DFT results

1. hexagonal VMoS4 [No. 187]: TPSS density of states within about 0.2 eV of the Fermi level 0.237 states/eV per atom, spin polarisation near the Fermi level -44.22 %, largest spin moment on one atom 0.798 μB
2. rhombohedral Cu3InO2 [No. 166], P = 5 GPa: LDA (VWN) density of states within about 0.2 eV of the Fermi level 0.106 states/eV per atom
3. trigonal Au2CoFe3 [No. 156]: SCAN density of states within about 0.2 eV of the Fermi level 0.893 states/eV per atom, spin polarisation near the Fermi level -68.97 %, largest spin moment on one atom 2.991 μB
4. hexagonal BiAg3 [No. 187]: PBE density of states within about 0.2 eV of the Fermi level 0.365 states/eV per atom, mean Fermi velocity 8.894 10⁵ m/s